Simulation summary

- amorphous Bi55Pb45 oxide: r2SCAN+rVV10 (remark: a learned potential made the glass; the cells have voids; this method failed its lab check; its conductivities tend to be low) κ$_{AF}$(600 K) 0.401 W/mK
- a-Si$_{0.83}$Al$_{0.17}$O$_{1.92}$: r2SCAN+rVV10 (remark: a learned potential made the glass) phonon heat capacity C$_v$(100 K) in the harmonic approximation 0.262 J/g·K, phonon heat capacity C$_v$(150 K) in the harmonic approximation 0.415 J/g·K, phonon heat capacity C$_v$(200 K) in the harmonic approximation 0.544 J/g·K, phonon heat capacity C$_v$(250 K) in the harmonic approximation 0.652 J/g·K, phonon heat capacity C$_v$(300 K) in the harmonic approximation 0.743 J/g·K, phonon heat capacity C$_v$(400 K) in the harmonic approximation 0.882 J/g·K